Relaxed structures from a DFT study of Zn on Si's site near the interface of amorphous SiO2 on amorphous InGaZnO4

They can include metastable forms and reference structures, such as a clean host or a free molecule. Learned potentials proposed many of the starting structures, and made any amorphous part.

A periodic cell (Ga40In40O300Si69Zn41, charge -1, net moment 1 μB), relaxed in HSE06:
490
Lattice="11 11 0 -11 11 0 0 0 26.3236" pbc="T T T"
Si -1.765 9.995 0.092
O -6.313 10.171 0.121
O -4.577 15.472 0.139
Si 3.012 7.84 0.158
O -3.446 9.915 0.156
Si 9.577 10.281 0.161
O 6.568 7.435 0.397
O 7.956 10.125 0.438
O -1.251 11.45 0.382
O -4.206 12.774 0.367
O 6.895 12.905 0.387
Zn -2.156 13.046 0.52
O -6.588 13.76 0.457
O 1.6 18.334 0.509
Zn -2.124 2.269 0.642
Zn 0.377 5.849 0.617
O 1.455 7.556 0.622
O 4.723 14.68 0.571
Zn 0.231 16.842 0.583
Ga -4.791 11.09 0.748
Ga 6.387 11.141 0.691
O 10.102 11.715 0.689
O 2.13 13.524 0.717
O 1.865 2.391 0.84
O -9.021 10.233 0.824
In -5.627 5.72 0.88
O -1.542 6.045 0.918
O 2.263 10.545 0.861
O -1.695 17.235 0.946
O -0.767 20.076 1.029
O -4.43 7.395 1.123
O -1.172 8.97 1.223
In 5.334 6.027 1.27
In -2.629 18.993 1.338
O 4.032 7.984 1.432
In -10.042 11.805 1.771
Ga 1.018 19.629 1.875
In -2.507 7.458 1.985
Zn 2.942 14.842 1.965
Zn 2.526 3.742 2.116
Ga 0.546 8.625 2.094
O -2.013 14.229 2.064
O 0.923 15.726 2.149
In 1.827 11.998 2.205
O -2.056 3.238 2.287
O 0.811 4.78 2.276
O 3.8 5.245 2.447
O -4.993 10.731 2.506
O 6.006 10.81 2.453
Zn 4.573 9.405 2.595
O 4.234 16.376 2.651
O -8.29 8.507 2.849
Zn -6.463 9.425 2.787
Ga -0.412 14.603 2.835
Ga -0.459 3.642 3.013
O -0.515 7.34 3.142
O 0.564 10.329 3.107
O -5.121 13.747 3.142
O -4.704 16.603 3.147
O 0.057 18.477 3.065
O 0.61 21.24 3.147
O 1.978 8.228 3.24
O 5.874 13.805 3.227
O 8.027 8.586 3.274
O 0.386 13.047 3.326
O 0.396 2.046 3.378
O 3.412 10.771 3.399
O -7.531 11 3.416
O 3.061 13.444 3.415
Zn -3.255 13.566 3.357
Zn 7.721 13.485 3.525
Zn 3.428 6.984 3.572
Ga -6.04 15.278 3.638
O -3.015 8.524 3.722
O -7.739 13.949 3.735
Zn 3.579 17.99 3.745
Zn -3.615 10.32 3.843
Zn 7.361 10.301 3.831
Ga 5.466 15.492 3.794
Zn 0.736 16.857 3.844
O -4.058 5.591 3.948
Zn 0.66 5.985 3.997
In 4.934 12.108 3.986
Ga -8.837 9.974 4.137
In -6.005 12.163 4.067
Zn 6.623 7.242 4.178
O 4.938 8.183 4.188
Ga 2.044 9.82 4.219
O -2.532 11.907 4.18
O 8.477 11.853 4.248
O -5.974 8.202 4.347
O -0.77 15.514 4.472
In -1.247 19.07 4.546
O -0.733 4.513 4.647
In -0.462 11.637 4.612
In -0.448 0.618 4.714
Zn -4.279 7.371 4.898
In -1.252 8.171 4.887
O 2.314 17.133 4.93
O 2.329 6.099 4.978
Ga -8.498 13.193 5.207
Ga 2.481 13.16 5.159
O 6.119 10.838 5.27
O -4.823 10.892 5.319
O -2.809 17.868 5.258
O 1.628 11.538 5.411
O -9.373 11.581 5.447
In -2.687 4.93 5.458
O -3.776 14.19 5.517
O -6.248 15.645 5.46
O 4.684 15.58 5.462
In -2.691 15.91 5.476
O 7.218 14.153 5.617
O -0.846 20.776 5.565
O -8.586 9.044 5.684
O -0.612 9.874 5.714
O 2.56 9.033 5.793
O -2.539 6.926 5.935
O 4.184 12.839 5.879
Zn 5.023 9.198 5.951
Zn -5.958 9.328 6.001
O -6.809 12.832 5.963
O 0.103 7.05 6.137
O -0.007 18.044 6.078
O 1.799 14.545 6.209
O -0.991 1.846 6.346
Ga 3.115 4.969 6.287
In -3.142 12.243 6.31
O -0.984 12.885 6.277
Zn -0.183 14.66 6.25
Ga 3.067 15.968 6.284
O 1.83 3.521 6.395
Zn -0.192 3.63 6.44
In 7.834 12.211 6.361
Ga 1.747 18.509 6.432
Ga 1.845 7.5 6.506
Ga -5.403 14.537 6.723
Ga 5.578 14.526 6.742
O -4.806 7.983 7.02
O 6.143 7.976 7.082
In -9.019 10.46 7.287
In 1.978 10.465 7.289
O -1.563 15.853 7.271
O -1.616 4.787 7.358
O 2.848 17.385 7.41
O 2.922 6.352 7.471
O -2.877 10.57 7.535
Zn -1.04 20.776 7.476
Ga -1.027 6.624 7.57
Zn -0.998 9.862 7.62
O -6.806 10.141 7.564
O 4.233 10.127 7.572
O 8.1 10.558 7.584
Ga 4.467 11.939 7.604
O -4.883 12.852 7.58
O 6.056 12.852 7.61
O -4.389 15.905 7.633
Ga -0.905 17.606 7.635
O -4.463 4.905 7.689
Ga -6.523 11.972 7.681
Ga -3.498 8.881 7.925
Ga 7.444 8.878 7.934
O -7.004 14.868 7.903
O 3.917 14.906 7.887
O -1.872 19.07 8.132
O 1.529 8.611 8.241
O 2.725 12.249 8.18
O 1.491 19.587 8.183
O -1.807 8.156 8.286
O -8.297 12.224 8.254
Zn -0.674 12.667 8.289
Zn -0.732 1.597 8.368
Ga 2.334 3.007 8.402
Zn -5.27 6.631 8.426
Zn 5.696 6.615 8.401
O -10.781 10.916 8.379
O 0.286 11.008 8.438
O -2.532 13.261 8.443
O 8.413 13.227 8.477
Ga 2.362 13.997 8.477
Ga -3.082 4.029 8.63
Ga -3.079 15.036 8.633
O 0.537 14.238 8.743
O 0.486 3.206 8.762
O 0.32 6.134 8.82
O 0.366 17.126 8.881
In 2.27 6.948 9.412
Ga -4.178 12.482 9.365
Ga 6.754 12.496 9.406
In 2.298 17.978 9.384
O -6.657 7.63 9.492
O 4.325 7.619 9.521
O -4.171 9.117 9.64
O -5.962 11.708 9.645
Ga -0.257 4.64 9.685
O 6.84 9.114 9.677
In -6.258 9.612 9.72
In 4.734 9.6 9.702
O 5.003 11.697 9.697
Ga -0.223 15.612 9.723
Zn -6.219 15.051 9.817
Zn 4.783 15.084 9.817
O -4.407 14.303 9.92
O 6.565 14.318 9.943
O -2.053 15.881 9.931
O -2.086 4.855 9.973
Zn 0.909 9.608 9.987
Zn 0.855 20.608 9.959
O -7.938 14.018 10.22
O 3.1 14.004 10.258
O -4.687 6.166 10.446
O -4.681 17.139 10.42
O 3.5 5.536 10.575
O 3.496 16.553 10.572
O -8.156 10.111 10.715
O 2.844 10.109 10.756
O -0.688 10.343 10.849
O -3.328 11.734 10.816
In -2.65 9.708 10.9
In 8.321 9.782 10.919
O 10.294 10.379 10.862
O 7.626 11.766 10.851
In -7.888 12.115 10.945
In 3.165 12.102 11.011
O 1.397 7.971 11.113
O 1.386 18.991 11.094
Ga -3.066 5.837 11.247
Ga -3.055 16.841 11.227
O 0.52 4.954 11.337
Ga -6.216 6.726 11.323
Ga 4.792 6.724 11.296
O -1.208 13.505 11.437
O 0.551 15.935 11.36
O -1.234 2.504 11.474
Zn 2.357 4.275 11.518
Zn 2.388 15.268 11.548
O -1.998 7.251 11.69
O -1.972 18.237 11.69
Ga -0.386 11.89 11.843
In -3.24 13.656 11.792
In 7.738 13.664 11.824
Ga -0.409 0.902 11.893
O 1.288 1.584 11.993
O 4.778 8.479 12.036
O 1.305 12.583 12.006
O -6.248 8.486 12.059
O -5.244 13.499 12.341
In 0.149 6.887 12.363
O 5.726 13.526 12.379
In 0.153 17.887 12.358
Zn -0.437 3.843 12.647
O -3.387 4.631 12.604
O -3.377 15.619 12.568
In -8.291 8.914 12.709
In 2.719 8.9 12.714
Zn -0.417 14.811 12.652
O -3.41 9.489 12.813
O 7.62 9.499 12.843
O -7.364 12.13 13.007
O 4.6 5.706 13.064
O 3.629 12.13 13.081
O 4.596 16.707 13.07
O 2.489 4.173 13.447
O 2.225 6.855 13.396
O -1.047 11.037 13.403
O 2.222 17.854 13.378
Zn -2.468 7.902 13.53
Ga -5.226 9.196 13.524
Ga 5.802 9.178 13.483
O 9.957 11.031 13.454
Si -5.865 12.534 13.512
Si 5.14 12.538 13.549
O 2.496 15.164 13.48
Zn -2.445 18.896 13.521
O 5.958 11.136 13.644
O -0.705 5.497 13.703
O -0.578 8.376 13.683
O -9.593 10.126 13.748
O 1.391 10.114 13.749
O -5.048 11.132 13.655
Zn -3.067 11.213 13.744
O -0.724 16.474 13.664
O -0.555 19.376 13.722
Si 3.158 5.619 13.891
Zn 7.932 11.193 13.863
In -5.022 15.212 13.877
In 5.978 15.221 13.916
Si 3.151 16.624 13.895
In 1.957 2.075 13.97
In 1.94 13.043 14.025
O -2.733 13.101 14.027
O 8.261 13.096 14.036
Si -0.144 9.864 14.131
O -0.103 2.685 14.158
O -0.101 13.659 14.166
Si -0.117 20.866 14.166
O 6.704 7.727 14.357
O -4.308 7.764 14.397
O -6.875 9.227 14.527
O 4.148 9.195 14.466
O -5.878 13.533 14.752
O 5.133 13.529 14.797
Si -1.493 2.556 14.99
Si -1.489 13.525 15.002
Si -1.203 5.455 15.238
Si -1.191 16.443 15.207
O -2.31 6.646 15.432
O -2.298 17.627 15.415
O -4.615 5.32 15.532
O 3.472 5.63 15.476
O -4.585 16.282 15.503
O 3.471 16.663 15.478
O -1.881 4.027 15.554
Si -3.955 6.742 15.623
O -1.829 15.008 15.578
Si -3.945 17.711 15.587
O -0.641 9.988 15.681
O -0.54 21.034 15.739
O -8.764 13.05 15.922
Si 4.139 9.674 16.021
O 2.079 12.987 16.012
Si -6.893 9.716 16.086
O 0.097 16.732 16.121
O -1.21 1.568 16.23
O 0.043 5.673 16.219
O 5.473 10.559 16.237
O -1.235 12.502 16.219
O -5.575 10.625 16.3
O 2.84 10.519 16.399
O 7.974 10.793 16.386
O -8.201 10.546 16.504
O -3.074 10.774 16.54
Si -1.461 10.966 16.665
Si 9.579 11.028 16.652
Si 3.643 5.125 17.011
O -4.305 7.428 17.038
O 6.702 7.402 16.997
O 4.265 8.444 17.037
Si 3.648 16.143 17.004
O -6.732 8.487 17.109
Si -8.469 12.043 17.108
Si 2.551 11.951 17.119
O -6.55 14.751 17.072
O 4.437 14.76 17.057
Si 6.589 11.207 17.178
Si -4.463 11.209 17.292
O 6.382 12.804 17.311
O -4.663 12.804 17.465
O 2.152 4.971 17.63
O 2.152 15.995 17.616
Si 0.635 16.54 17.616
Si 0.625 5.481 17.702
Si 5.316 7.51 17.824
O 4.517 6.125 17.947
Si -5.69 7.523 17.871
O 3.883 12.402 17.936
Si 5.034 13.53 17.883
O -7.192 12.449 18.036
Si -6.014 13.559 17.991
O 4.511 17.132 17.952
O -9.736 12.005 18.099
O -0.968 10.648 18.16
O 9.939 10.813 18.198
O 1.446 11.699 18.264
O 0.584 18.007 18.308
O 0.565 6.945 18.381
O -0.336 15.532 18.423
O -0.298 4.473 18.568
O 6.576 10.584 18.664
O -4.526 10.548 18.765
Si 0.008 0.716 19.032
Si 0.043 11.589 19.012
O -0.725 12.996 19.04
O 5.799 8.144 19.238
O -5.217 8.079 19.323
O 5.434 14.059 19.368
O -0.78 2.052 19.461
O -5.658 14.155 19.457
O 2.598 8.112 19.574
Si -0.559 14.47 19.613
O 2.618 19.114 19.62
Si 1.195 18.349 19.749
Si 1.169 7.374 19.801
Si 5.878 9.678 19.796
Si -0.515 3.577 19.895
Si -5.096 9.592 19.924
O 4.324 10.065 20.084
O -10.487 10.93 20.327
O -6.619 9.932 20.375
O 3.187 14.912 20.396
O 3.174 4.206 20.5
O 0.189 8.439 20.519
O 0.272 11.045 20.508
O -1.866 14.792 20.492
O 1.444 16.962 20.52
O 0.703 14.459 20.609
Si 4.772 14.794 20.628
O 0.215 19.32 20.595
Si 3.385 8.92 20.733
Si -6.265 14.966 20.706
O -1.811 4.101 20.757
O 1.356 6.109 20.752
O 5.297 16.316 20.83
O 0.764 3.603 20.852
O 5.406 5.436 20.883
Si -7.627 8.789 20.891
Si 1.836 15.494 21.032
O 6.654 9.854 21.183
Si 1.869 4.682 21.34
O -4.218 9.738 21.259
Si 0.695 20.697 21.323
Si 0.658 9.738 21.363
O 4.304 7.865 21.55
O -6.918 7.598 21.733
O 2.255 9.627 21.656
O -8.762 9.51 21.782
Si 5.354 6.681 21.898
Si -5.961 6.343 22.048
O 6.878 7.237 22.017
O 5.068 13.969 21.979
O -6.014 14.109 22.055
Si -2.094 14.997 22.069
Si -2.121 3.935 22.331
O -2.101 16.595 22.294
O -4.505 6.924 22.396
O -3.457 14.263 22.494
O 7.623 13.96 22.59
O 1.959 15.611 22.626
O -0.146 21.002 22.634
Si 6.723 10.317 22.743
O -4.761 11.905 22.709
O -2.067 7.998 22.81
O -0.096 9.768 22.777
Si -4.181 10.392 22.76
O 2.099 4.797 22.893
O 6.065 11.785 22.899
Si -4.809 13.495 22.927
Si -2.846 17.851 22.932
O 8.304 10.572 23.01
Si 6.162 13.376 22.999
O -0.882 14.462 22.992
O -0.775 3.461 23.063
O -2.471 5.373 23.082
O -2.593 10.567 23.084
O -1.837 19.087 23.13
Si -3.138 6.872 23.205
O 4.385 16.495 23.29
O 4.939 6.223 23.406
Si -1.52 9.417 23.415
Si 9.526 9.633 23.425
O 6.106 9.31 23.816
Si 2.921 16.009 23.84
O -4.897 9.469 23.854
Zn 3.366 5.263 24.168
O -3.41 17.447 24.403
O -5.098 13.822 24.476
O 5.802 13.831 24.51
Si -0.239 3.549 24.59
Si -0.574 14.556 24.581
O 2.32 17.315 24.593
O 0.941 2.474 24.771
O -3.442 6.95 24.798
In 5.728 7.594 24.803
O 2.933 14.697 24.793
O 0.6 13.494 24.897
O -1.34 9.311 25.009
O 9.889 9.949 24.957
O 2.757 11.943 25.005
O 0.018 5.061 25.148
O -8.19 8.99 25.078
O 3.27 3.563 25.195
O -0.32 16.031 25.192
O -8.1 11.79 25.264
O -2.019 14.213 25.313
O -1.636 3.22 25.41
O 3.174 9.077 25.395
Si 2.136 13.402 25.418
In -2.277 5.277 25.545
In -4.854 8.413 25.604
Si -8.657 13.303 25.594
O 3.787 6.565 25.747
Si 2.739 18.459 25.652
In -2.635 16.158 25.846
Si 3.253 10.661 25.921
Si -7.904 10.338 25.962
O -6.696 7.151 26.071
Si -5.155 13.987 26.07
Si 6.021 14.165 26.073
O -4.089 4.535 26.23
O 4.812 10.89 26.226

A periodic cell (Ga40In40O300Si69Zn41, charge -2), relaxed in HSE06:
490
Lattice="11 11 0 -11 11 0 0 0 26.3236" pbc="T T T"
Si 2.807 7.772 0.121
O -3.527 9.931 0.109
Si -1.844 10.005 0.112
O -6.365 10.089 0.101
O -4.357 15.542 0.072
Si 9.504 10.176 0.163
O 7.885 9.998 0.445
O -1.371 11.471 0.414
O -4.433 12.828 0.418
O 6.857 12.83 0.359
O 6.447 7.353 0.467
Zn -2.302 13.064 0.523
O 1.593 18.236 0.535
Zn -2.143 2.225 0.635
Zn 0.431 5.737 0.609
O 1.247 7.615 0.627
O -6.538 14.621 0.619
O 4.664 14.596 0.582
Zn 0.242 16.761 0.625
O 2.027 2.174 0.731
Ga -4.872 11.088 0.73
Ga 6.346 11.054 0.653
O 10.01 11.627 0.687
O 2.098 13.442 0.669
In 4.976 5.823 0.809
O -1.489 6.07 0.783
O -9.078 10.101 0.783
O 2.264 10.482 0.833
In -5.653 5.673 0.936
O -1.667 17.175 0.956
O -0.822 19.986 1.026
O -4.408 7.326 1.104
O 3.91 7.923 1.313
O -1.279 8.993 1.263
In -2.692 18.858 1.409
In -10.061 11.735 1.709
Zn 2.92 14.763 1.942
Ga 1.004 19.568 1.871
Zn 2.877 3.558 1.953
In -2.503 7.404 1.979
Ga 0.483 8.583 2.101
O -2.005 14.16 2.096
O 0.972 4.691 2.235
In 1.821 11.922 2.184
O 0.951 15.647 2.163
O -2.011 3.24 2.259
O 5.964 10.745 2.416
Zn 4.551 9.295 2.503
O -5.015 10.717 2.486
O 4.176 5.36 2.664
O 4.229 16.308 2.673
O -8.296 8.444 2.847
Zn -6.456 9.38 2.815
Ga -0.398 14.534 2.843
Ga -0.368 3.606 2.958
O -0.559 7.259 3.114
O 0.565 10.262 3.087
O 0.062 18.41 3.062
O 0.603 21.179 3.117
O 5.896 13.745 3.219
O -5.056 13.753 3.193
O 0.363 1.961 3.305
O 1.931 8.106 3.272
O 8.044 8.533 3.331
O 3.403 10.668 3.361
O -7.525 10.921 3.409
O 0.412 12.985 3.35
O 3.068 13.36 3.38
Zn -3.208 13.471 3.406
Zn 7.755 13.452 3.478
Zn 3.5 6.96 3.63
O -3.02 8.487 3.724
O -7.763 13.754 3.661
Ga -5.658 15.399 3.744
Zn -3.66 10.279 3.846
Zn 7.331 10.261 3.796
Ga 5.48 15.427 3.801
O -4.143 16.463 3.817
Zn 3.579 17.946 3.753
O -4.048 5.542 3.904
Zn 0.762 5.963 3.893
In 4.905 12.048 3.949
Zn 0.741 16.805 3.876
In -6.071 12.195 4.048
Ga -8.85 9.926 4.126
O 5.004 8.168 4.171
Ga 2.042 9.732 4.206
O -2.516 11.824 4.209
O 8.465 11.808 4.216
O -5.966 8.15 4.348
Zn 6.719 7.319 4.479
O -0.762 15.479 4.456
O -0.683 4.481 4.588
In -0.456 11.572 4.631
In -1.175 19.081 4.562
In -0.456 0.596 4.691
Zn -4.28 7.326 4.894
In -1.254 8.106 4.88
O 2.334 17.081 4.936
O 2.345 6.067 5.006
Ga 2.447 13.117 5.13
O 6.108 10.82 5.245
Ga -8.521 13.158 5.183
O -4.87 10.885 5.293
In -2.733 15.96 5.311
In -2.635 4.889 5.385
O -9.395 11.542 5.431
O 1.637 11.471 5.39
O -6.278 15.542 5.492
O 4.689 15.537 5.46
O -3.76 14.143 5.632
O 7.227 14.145 5.612
O -2.63 17.999 5.564
O -0.739 20.768 5.588
O -8.55 9.014 5.681
O -0.525 9.783 5.7
O 2.606 8.976 5.788
O 4.149 12.783 5.839
O -2.557 6.871 5.914
Zn 4.97 9.208 5.933
Zn -5.97 9.32 5.995
O -6.856 12.779 5.98
O 0.1 7.006 6.142
O 0.057 18.012 6.066
O 1.775 14.505 6.184
O -1.011 1.832 6.319
Ga 3.107 4.909 6.307
In -3.158 12.215 6.33
In 7.812 12.186 6.328
O -0.97 12.825 6.286
Zn -0.241 14.629 6.251
Ga 3.062 15.921 6.287
O 1.808 3.477 6.378
Zn -0.188 3.608 6.402
Ga 1.852 7.443 6.487
Ga 1.784 18.487 6.458
Ga 5.601 14.527 6.748
Ga -5.386 14.5 6.755
O -4.822 7.961 7.021
O 6.112 7.955 7.033
O -1.639 15.817 7.219
O -1.618 4.751 7.331
In -9.042 10.443 7.266
In 1.968 10.425 7.273
O 2.89 17.353 7.42
O 2.928 6.312 7.484
O -2.845 10.501 7.463
O 8.095 10.516 7.511
Ga -0.989 17.587 7.531
Zn -1.044 20.748 7.483
Ga -1.023 6.579 7.572
Zn -0.98 9.796 7.595
O -6.812 10.116 7.585
O 4.223 10.126 7.57
Ga 4.434 11.942 7.564
O -4.921 12.801 7.622
O 6.034 12.837 7.589
O -4.483 4.896 7.712
Ga -6.564 11.949 7.685
O -4.47 15.896 7.702
Ga -3.503 8.849 7.919
Ga 7.444 8.833 7.882
O -7.044 14.819 7.92
O 3.899 14.861 7.872
O 1.52 8.581 8.227
O 2.699 12.223 8.171
O -1.869 19.063 8.184
O 1.517 19.579 8.184
Zn -0.749 1.577 8.341
O -1.818 8.104 8.277
O -8.329 12.183 8.285
Zn -0.695 12.629 8.296
Ga 2.314 2.967 8.43
Zn -5.303 6.627 8.426
Zn 5.65 6.602 8.383
O -10.796 10.898 8.386
O 0.275 10.967 8.435
O -2.555 13.233 8.447
O 8.392 13.206 8.46
Ga 2.331 13.97 8.465
Ga -3.079 4.016 8.607
Ga -3.067 15.033 8.576
O 0.51 14.223 8.734
O 0.471 3.171 8.774
O 0.319 6.099 8.826
O 0.333 17.119 8.795
In 2.264 6.934 9.409
Ga -4.224 12.493 9.395
Ga 6.729 12.492 9.395
In 2.268 17.951 9.38
O -6.679 7.626 9.518
O 4.316 7.619 9.517
O -4.176 9.136 9.627
O 6.831 9.125 9.623
Ga -0.255 4.608 9.697
In -6.28 9.609 9.723
In 4.729 9.602 9.685
O -6.002 11.7 9.701
O 4.986 11.699 9.7
Ga -0.237 15.634 9.681
Zn -6.227 15.047 9.803
Zn 4.763 15.068 9.801
O -4.413 14.306 9.933
O 6.553 14.311 9.932
O -2.067 15.865 9.913
O -2.09 4.837 9.962
Zn 0.897 9.604 9.98
Zn 0.856 20.607 9.958
O -7.951 14.006 10.246
O 3.075 13.994 10.246
O -4.691 6.179 10.445
O -4.677 17.165 10.434
O 3.505 5.534 10.581
O 3.494 16.537 10.568
O -8.173 10.105 10.761
O 2.834 10.102 10.751
O -3.349 11.742 10.828
O 7.62 11.765 10.833
In -2.667 9.729 10.897
In 8.316 9.778 10.868
O -0.698 10.346 10.857
O 10.293 10.371 10.88
In -7.879 12.11 10.989
In 3.16 12.095 11.004
O 1.386 7.965 11.106
O 1.371 18.979 11.082
Ga -3.068 5.838 11.231
Ga -3.052 16.838 11.209
O 0.525 4.943 11.344
Ga -6.225 6.729 11.32
Ga 4.794 6.728 11.299
O 0.535 15.95 11.329
O -1.215 13.501 11.446
O -1.229 2.492 11.481
Zn 2.369 4.277 11.538
Zn 2.364 15.264 11.534
O -1.998 7.245 11.687
O -1.967 18.23 11.69
In -3.246 13.672 11.783
In 7.739 13.67 11.798
Ga -0.399 0.892 11.909
Ga -0.389 11.892 11.851
O 1.293 1.576 12.04
O 4.773 8.486 12.033
O 1.305 12.577 12.006
O -6.252 8.486 12.081
In 0.143 6.885 12.359
O -5.242 13.519 12.367
O 5.733 13.533 12.377
In 0.14 17.899 12.356
Zn -0.431 3.834 12.649
O -3.386 4.631 12.589
Zn -0.435 14.833 12.633
O -3.355 15.63 12.573
In -8.296 8.921 12.714
In 2.715 8.902 12.705
O -3.412 9.499 12.815
O 7.611 9.506 12.798
O 4.608 5.718 13.073
O 3.632 12.138 13.075
O -7.359 12.153 13.056
O 4.592 16.714 13.072
O 2.229 6.862 13.397
O -1.046 11.042 13.415
O 2.22 17.866 13.372
O 2.499 4.185 13.47
Zn -2.474 7.908 13.518
Ga -5.227 9.211 13.533
Ga 5.8 9.196 13.471
O 9.966 11.033 13.479
Si 5.141 12.547 13.546
Si -5.853 12.554 13.544
O 2.489 15.176 13.469
Zn -2.455 18.915 13.502
O 5.967 11.149 13.639
O -0.711 5.494 13.693
O -0.584 8.377 13.685
O 1.39 10.109 13.75
O -5.037 11.15 13.667
O -0.694 16.486 13.682
O -0.568 19.381 13.743
O -9.589 10.108 13.79
Zn -3.062 11.228 13.759
Zn 7.944 11.201 13.809
Si 3.168 5.635 13.904
In -5.003 15.23 13.886
In 5.981 15.228 13.904
Si 3.145 16.633 13.889
In 1.964 2.096 14.017
O -2.722 13.118 14.04
In 1.943 13.06 14.016
O 8.267 13.101 14.03
Si -0.144 9.863 14.135
O -0.093 13.684 14.149
O -0.098 2.699 14.175
Si -0.118 20.864 14.2
O -4.307 7.776 14.402
O 6.713 7.769 14.371
O 4.149 9.224 14.458
O -6.858 9.267 14.559
O 5.124 13.542 14.792
O -5.847 13.553 14.785
Si -1.496 2.565 14.99
Si -1.47 13.547 14.998
Si -1.206 5.457 15.229
Si -1.181 16.468 15.218
O -2.31 6.65 15.424
O -2.297 17.644 15.414
O -1.895 4.035 15.549
O -4.621 5.328 15.522
O 3.489 5.66 15.487
O -4.585 16.316 15.506
O 3.445 16.68 15.477
Si -3.953 6.746 15.618
O -1.806 15.027 15.588
Si -3.94 17.743 15.595
O -0.634 9.994 15.689
O -0.541 21.046 15.775
Si 4.144 9.704 16.011
O 2.078 13.008 16.005
O -8.761 13.088 15.977
Si -6.862 9.773 16.113
O -1.205 1.589 16.237
O 0.047 5.671 16.198
O 5.475 10.596 16.228
O -1.182 12.526 16.211
O 0.084 16.784 16.158
O -5.558 10.703 16.321
O 2.84 10.541 16.4
O 7.983 10.815 16.423
O -3.057 10.843 16.516
O -8.164 10.601 16.556
Si -1.439 10.997 16.659
Si 9.584 11.057 16.68
Si 3.655 5.165 17.028
O -4.286 7.423 17.041
O 6.712 7.429 17.009
O 4.277 8.473 17.024
Si 3.63 16.178 17.007
O -6.681 8.55 17.14
Si 2.549 11.974 17.114
O -6.533 14.796 17.101
O 4.42 14.794 17.062
Si 6.586 11.244 17.175
Si -8.433 12.095 17.169
Si -4.431 11.272 17.302
O 6.379 12.845 17.295
O -4.634 12.86 17.528
O 2.156 5.028 17.63
O 2.137 16.028 17.636
Si 0.643 5.581 17.686
Si 0.62 16.587 17.652
Si 5.322 7.552 17.832
Si -5.662 7.549 17.881
O 3.883 12.426 17.927
Si 5.029 13.558 17.871
O 4.502 17.177 17.94
O 4.522 6.169 17.968
O -7.158 12.521 18.098
Si -5.979 13.636 18.055
O 0.627 7.116 18.221
O -0.964 10.685 18.162
O 9.957 10.89 18.231
O -9.686 12.025 18.18
O 1.446 11.732 18.265
O 0.605 18.05 18.355
O -0.378 15.603 18.464
O -0.288 4.623 18.608
O 6.553 10.64 18.666
O -4.436 10.564 18.755
Si 0.04 11.636 19.012
O -0.729 13.044 19.016
Si 0.019 0.793 19.076
O 5.793 8.197 19.241
O -5.153 8.097 19.329
O 5.427 14.082 19.361
O -0.734 2.167 19.454
O -5.596 14.286 19.494
O 2.65 8.229 19.569
Si -0.618 14.509 19.625
O 2.69 19.122 19.631
Si 1.206 7.5 19.671
Si 5.903 9.719 19.812
Si 1.256 18.385 19.783
Si -0.472 3.689 19.918
Si -5.024 9.622 19.913
O 4.375 10.128 20.186
O -6.552 9.973 20.316
O 3.189 4.224 20.43
O -10.555 11.012 20.408
O 3.137 14.837 20.371
O 1.34 6.135 20.463
O 0.215 8.511 20.456
O 0.261 11.11 20.517
O -1.945 14.763 20.506
O 1.504 16.99 20.546
O 0.635 14.516 20.629
Si 4.728 14.812 20.601
O 0.315 19.386 20.637
O -1.762 4.195 20.809
Si 3.409 8.978 20.792
Si -6.271 15.006 20.782
O 5.165 16.364 20.766
O 0.791 3.699 20.897
Si -7.552 8.845 20.871
Si 1.823 15.492 21.025
O 6.768 9.879 21.149
Si 1.914 4.83 21.231
O 5.337 5.459 21.173
O -4.187 9.801 21.272
Si 0.654 9.787 21.354
Si 0.78 20.774 21.36
O 4.299 7.922 21.625
O -8.655 9.635 21.731
O 2.244 9.69 21.673
O -6.857 7.677 21.764
Si -5.973 6.359 22.026
O 5.076 14.051 21.978
Si 5.32 6.76 22.13
O 6.878 7.29 22.071
O -6.066 14.032 22.052
Si -2.16 14.992 22.087
O -4.457 6.822 22.311
O -2.12 16.599 22.284
Si -2.052 4.017 22.381
O 7.632 14.13 22.632
O -3.53 14.307 22.579
O 1.975 15.569 22.616
O 2.208 5.257 22.697
Si 6.94 10.46 22.651
O -2.099 8.053 22.832
O -0.12 9.785 22.76
Si -4.189 10.415 22.796
O 8.535 10.736 22.811
O -4.785 11.919 22.837
O 6.214 11.893 22.764
O 0.06 21.008 22.761
Si -2.77 17.933 22.87
O -1.762 19.186 22.877
Si -4.891 13.518 23.015
Si 6.193 13.468 22.976
O -0.922 14.443 22.972
O -0.746 3.468 23.129
O -2.603 10.616 23.13
O -2.353 5.452 23.178
Si -3.148 6.907 23.204
O 4.383 16.508 23.276
Si -1.531 9.463 23.441
Si 9.619 9.684 23.356
O 5.02 6.519 23.697
O -4.891 9.407 23.824
Si 2.949 15.924 23.829
O 6.44 9.546 23.854
O -3.139 17.669 24.438
Zn 2.594 5.009 24.478
O 5.796 13.822 24.506
O -5.222 13.881 24.548
Si -0.567 14.458 24.554
O 3.011 3.184 24.727
Si -0.227 3.424 24.668
O 2.983 14.576 24.731
O 2.315 17.162 24.654
O -3.549 6.953 24.776
In 6.072 7.852 24.828
O 0.629 13.406 24.802
O 0.622 2.072 24.881
O 9.766 9.863 24.943
O -8.209 8.827 25.05
O -1.351 9.34 25.034
O 2.786 11.849 24.974
O -8.186 11.557 25.123
O 0.496 4.775 25.202
O -0.293 15.928 25.201
O 3.035 8.967 25.323
O -2.005 14.131 25.285
Si -8.813 13.054 25.403
Si 2.15 13.306 25.372
O -1.652 3.358 25.488
In -2.445 5.298 25.552
In -4.923 8.406 25.621
In -2.502 16.163 25.74
Si 2.725 18.329 25.682
O 3.244 6.283 25.885
Si -7.964 10.185 25.918
Si 3.226 10.532 25.872
O -6.706 7.067 26.106
O 4.814 10.651 26.148
Si 5.965 14.101 26.087
Si -5.221 14.167 26.135
O -4.156 4.474 26.297
